Task: estimate the LDA result for YFeB2O6 (space group #148) (remark: not the ground state; doubtful: it includes the strain energy of another functional's geometry).
Answer: enthalpy of formation -2.71 eV atom⁻¹

Task: estimate the PBEsol result for Ca2RuPt3 (space group #166).
Answer: enthalpy of formation -0.64 eV atom⁻¹

Task: estimate the PBEsol result for CaGeF6 (space group R-3).
Answer: enthalpy of formation -3.08 eV atom⁻¹

Task: estimate the r2SCAN result for WZn2Ga (space group #123).
Answer: enthalpy of formation 0.18 eV atom⁻¹

Task: estimate the mBEEF result for Cd2Zn2S3Te (space group #156).
Answer: enthalpy of formation -0.65 eV atom⁻¹

Q: What does r2SCAN give for Tl2SBr2Cl4 (space group I4/mmm)?
A: The enthalpy of formation is -0.65 eV atom⁻¹.

Task: estimate the r2SCAN result for Pd4AuSn (space group C2).
Answer: enthalpy of formation -0.33 eV atom⁻¹

Q: What does MACE-MPA-0 (machine-learned potential) give for Zn2Sb (space group P63/mmc)?
A: The enthalpy of formation is 0.13 eV atom⁻¹.

Task: estimate the SCAN result for Y5SbAs4 (space group Immm) (remark: doubtful: it includes the strain energy of another functional's geometry).
Answer: enthalpy of formation -1.66 eV atom⁻¹

Q: What does PET-OMat-S (machine-learned potential) give for TaRuCoZn (space group #216)?
A: The enthalpy of formation is -0.29 eV atom⁻¹.

Task: estimate the BLYP result for Zr3TiO (space group #221) (remark: doubtful: it includes the strain energy of another functional's geometry).
Answer: enthalpy of formation -1.11 eV atom⁻¹

Q: What does r2SCAN give for BeCd3HgTe5 (space group #1)?
A: The enthalpy of formation is -0.46 eV atom⁻¹.

Q: What does r2SCAN+rVV10 give for Ba5Sb4 (space group #64)?
A: The enthalpy of formation is -1.32 eV atom⁻¹.

Task: estimate the HSE06 result for Rb2Ca2AsSb (space group P4mm).
Answer: enthalpy of formation -0.92 eV atom⁻¹

Task: estimate the PBEsol result for Mg3Zr2Ru (space group #123).
Answer: enthalpy of formation -0.15 eV atom⁻¹

Task: estimate the r2SCAN result for CaPdAlGe (space group R3m).
Answer: enthalpy of formation -0.66 eV atom⁻¹

Task: estimate the SevenNet-l3i5 (machine-learned potential) result for NbTiMo4 (space group #65).
Answer: enthalpy of formation -0.15 eV atom⁻¹

Task: estimate the SevenNet-l3i5 (machine-learned potential) result for Ti4MoWC4 (space group #6).
Answer: enthalpy of formation -0.65 eV atom⁻¹

Q: What does r2SCAN give for potassium thiotellurite (space group #9)?
A: The enthalpy of formation is -0.90 eV atom⁻¹.

Q: What does PBEsol give for Mg3ScS4 (space group Cmmm)?
A: The enthalpy of formation is -1.55 eV atom⁻¹.

Task: estimate the r2SCAN result for Sr2ZnGe3 (space group #8) (remark: doubtful: it relaxed to a cell whose proportions differ from the given one's by over 8%).
Answer: enthalpy of formation -0.48 eV atom⁻¹

Task: estimate the PET-OMat-S+D3(BJ) (machine-learned potential) result for Li3Zr3Pd2PtGa3 (space group #44).
Answer: enthalpy of formation -0.75 eV atom⁻¹

Q: What does LDA give for Y2Pt3Si (space group #166)?
A: The enthalpy of formation is -1.19 eV atom⁻¹.

Q: What does r2SCAN give for GaSbTa2O8 (space group #3)?
A: The enthalpy of formation is -2.44 eV atom⁻¹.

Task: estimate the PBEsol result for Mg2LaScMn4Al2 (space group #21).
Answer: enthalpy of formation 0.20 eV atom⁻¹

Q: What does MS-PBEl give for Hf4P (space group #221)?
A: The enthalpy of formation is -0.19 eV atom⁻¹.

Task: estimate the PBEsol result for Ca2Mg2AgAu3Zn2 (space group C2).
Answer: enthalpy of formation -0.47 eV atom⁻¹

Q: What does r2SCAN+rVV10+SOC give for ScW2B4 (space group #71)?
A: The enthalpy of formation is -0.67 eV atom⁻¹.

Q: What does MACE-MPA-0+D3(BJ) (machine-learned potential) give for ScSb3STe5 (space group #6)?
A: The enthalpy of formation is -0.46 eV atom⁻¹.

Task: estimate the HSE06 result for Y2Ir3Ga (space group #166) (remark: doubtful: it includes the strain energy of another functional's geometry).
Answer: enthalpy of formation -0.95 eV atom⁻¹

Q: What does PBEsol give for Zr2NbMoN4 (space group Pmm2)?
A: The enthalpy of formation is -1.34 eV atom⁻¹.

Task: estimate the SOGGA result for HfPtZn2 (space group #225).
Answer: enthalpy of formation -0.49 eV atom⁻¹